an O vacancy with added NH near the interface of amorphous HfO2 on amorphous In2O3, 1.0 Å into the amorphous HfO2 from interface 1; r2SCAN meta-GGA (remark: one site in one model; a lower structure may be missing; the passivant doesn't stay bonded at the defect; the defect moves or rebonds away from this site; a nearby site is lower; a lower state of another sort isn't counted; includes a wider rearrangement of the stack; its depth differs with its charge; not checked against measurements); passivation reaction energy (negative if exothermic) exchanging atoms with N2 molecules and H2 molecules (Fermi level at mid-gap of amorphous In2O3) -0.34 eV; passivation reaction energy (negative if exothermic) from NH3, releasing H2 (Fermi level at mid-gap of amorphous In2O3) 0.65 eV